DFT results

polar orthorhombic ZrO$_2$ (space group 29) with cation-site Sm at 6.25% and compensating O vacancies on 1.56% of the O sublattice, fully relaxed, one Zr$_{30}$Sm$_2$O$_{63}$ special quasirandom structure (SQS), single-domain, x_1 along the long axis and x_3 along P, with P referenced to fluorite
functional: r2SCAN+rVV10
clamped-ion piezoelectric constant e33: 0.61 C/m²
internal-strain part of the piezoelectric constant e33: -2.30 C/m²
clamped-ion elastic constant C33: 413 GPa

amorphous In-Ga-Zn oxide (In:Ga:Zn = 2:2:1), Ga atom (bonded to 5 O at 1.86 to 2.11 Å), defect-free, quenched sample 3
functional: r2SCAN with semicore states
remark: such values missed their lab check; a learned potential made the glass
quadrupole coupling C_Q of ⁷¹Ga: 20.3 MHz

polar orthorhombic (Pca21) ZrO2 with Si on 6.25% of the cation sites, (111) film at 0% biaxial strain, one quasi-random Zr30Si2O64 cell, uniform polarization reversal with oxygen crossing the cation planes, through Pbcm
functional: r2SCAN
remark: not checked against measurements
switching barrier: 184.2 meV per formula unit
energy of the reversed state relative to the start, with the dopants left in place: 0.2 meV per formula unit
spontaneous polarization (half the charge switched along c): 81.0 μC/cm²

a-Al$_2$O$_3$ with an OH site density of 7.2 sites/nm², reaction O-H* + MoCl5 → O-MoCl4* + HCl at a full inhibitor layer of pivalic acid (bound by tBuCOOH + OH* → C5H9O2* + H2O; 3.6 per nm²), surface cell area 1.11 nm²
functional: HSE06-D3(BJ)//r2SCAN+rVV10
remark: not checked against measurements; from a constrained structure, not a true saddle; one patch of a glass that a learned potential made; the slab has a lower form
transition-state energy (relative to the separated reactants): 3.90 eV
activation barrier (from the adsorbed state): 4.42 eV
shift of the transition-state energy by the inhibitor (inhibited less uninhibited surface, each at its best site): 5.34 eV

amorphous InGaZnO_x (In/Ga/Zn molar ratio 3/1/1), O atom (neighbours Zn at 1.95 Å (which has 4 O), Zn at 1.96 Å (4 O), Zn at 2.05 Å (4 O), In at 2.23 Å (6 O); 2.9 Å from the defect) at an O vacancy (charge +2; the missing O was bonded to 2 In and 2 Zn; nearest metals In at 2.0 Å, Zn at 2.3 Å, Zn at 2.3 Å, In at 3.0 Å and Zn at 3.4 Å), broadening of 1 eV, energy axis shifted so the ZnO peak matches experiment
functional: LAK with a full core hole on r2SCAN geometries
remark: such values missed their lab check; a learned potential made the glass; includes a lasting rearrangement of the glass
onset of the O K-edge absorption (where the cross-section reaches 0.25 Mb): 531.96 eV
centroid of the O K-edge absorption (over 528 to 548 eV): 538.47 eV
peak energy of the O K-edge absorption (1st of 4 peaks): 534.5 eV
peak energy of the O K-edge absorption (2nd of 4 peaks): 538.1 eV
peak energy of the O K-edge absorption (3rd of 4 peaks): 541.5 eV
peak energy of the O K-edge absorption (4th of 4 peaks): 544.3 eV

reaction Ir(EtCp)(cod)* + O* → Ir(cod)* + cyclo[C(CH2CH3)(O)CHCHCHCH]* on Ir(111), cod: 1,5-cyclooctadiene
functional: harmonic transition-state theory on r2SCAN+rVV10//rev-vdW-DF2
remark: the same calculation in rev-vdW-DF2 missed its lab check on barriers; DFT didn't follow the whole path
log10 of the forward rate constant in s⁻¹ (200 °C, per site at unit coverages): 8.5
log10 of the forward rate constant in s⁻¹ (300 °C, per site at unit coverages): 9.1
log10 of the forward rate constant in s⁻¹ (400 °C, per site at unit coverages): 9.6
log10 of the backward rate constant in s⁻¹ (300 °C, per site at unit coverages): -13.7

Cl replacing Al at the Σ7 (321) symmetric tilt boundary about [$\bar{1}$11] in CsCl-type RuAl, 1 solute atom per 1.00 nm²
functional: RPBE
remark: not checked against measurements
segregation energy from a substitutional site in bulk RuAl (negative if bound) (most stable site): -1.06 eV

amorphous InGaZnO_x (In/Ga/Zn molar ratio 1/3/2), O atom (bonded to 2 Ga and 1 Zn; 3.07 Å from the defect) at an O vacancy (charge 0; the missing O was bonded to 2 Ga and 1 Zn; nearest metals Ga at 1.5 Å, Ga at 1.8 Å, Zn at 2.7 Å, Ga at 3.4 Å and Zn at 3.5 Å)
functional: HSE06 on r2SCAN geometries
remark: such values missed their lab check; a learned potential made the glass
quadrupole coupling C_Q of ¹⁷O: -3.01 MHz